Simulation summary

crystal & symmetry & functional & calculated band gap [eV] \\
\hline
BaMgAg$_{2}$Au & Imm2 & DFT-HSE06 & 0.00 \\